We ran ωB97M-V with measured sublimation enthalpies on the reaction Ir(C2H4)2(acac)(g) + 1.528 B2H6(g) → Ir(s) + 1/2 Hacac(g) + 11/6 CH3CHCH2(g) + CO(g) + 55/18 BH3(g) (Hacac: acetylacetone (enol), acac: acetylacetonate) (remark: this method missed its lab check) and found that its ΔHr at 298 K is 2.27 eV.